Simulation summary

r2SCAN meta-GGA predicts that SrMoS4 in I4_1/amd (biaxial ε∥ = +3%, (001) plane) has a calculated minimum direct band gap of 1.402 eV. HSE06 hybrid DFT gives Cs2BaTe2 in Ibam (lattice fixed to that of Cs2PbTe2) (remark: doubtful) an electron effective mass m* of 1.39 m0. PBEsol+U predicts that NiTaF6 in P4/mmm (ordered, space group P4/mmm, 33% unlike pairs) has a calculated band gap of 0.00 eV. r2SCAN meta-GGA gives CoLi7 in Fm-3m (remark: not the ground state) a net spin moment of 0.21 μB/atom. RPA@r²SCAN gives SrMgO2 in Cmcm an E_form of -2.93 eV atom⁻¹. WC predicts that Y3Ni2MnAl3 in P-62m has a net spin moment of 0.30 μB/atom. SOGGA gives CrIrCoSn in F-43m a net spin moment of 1.00 μB/atom. TASK predicts that Sr2CdBi2 in Cmc2_1 has an electron effective mass m* of 0.10 m0. EAM (force field) gives Pt5Au in P4/mmm a VRH shear modulus G of 47.47 GPa, a Hill-averaged Young's modulus of 133.5 GPa, a C11 of 338.7 GPa, a C12 of 195.7 GPa, a C13 of 209.4 GPa and a C33 of 248.8 GPa. HSE06 hybrid DFT gives Tl2VSCl5 in I4mm an E_form of -1.03 eV atom⁻¹. rev-vdW-DF2 gives VSe2 in R3m (at a pressure of 0.5 GPa) a net spin moment of 0.27 μB/atom. r2SCAN meta-GGA gives Ga2ScB2N5 in R3m a crystal density of 4.690 g/cc, an average nearest-neighbor distance of 1.730 angstrom, a unit-cell edge length a of 3.012 angstrom, a lattice parameter c of 37.33 angstrom and an average of the 4 shortest interatomic distances from the Sc site of 2.019 angstrom.